Task: estimate the r²SCAN result for ScAl2N3 [Pmn21].
Answer: enthalpy of formation -1.8 eV/atom

Task: estimate the r²SCAN+rVV10 result for RhSe<sub>2</sub> [Fd-3m, No. 227].
Answer: enthalpy of formation -0.4 eV/atom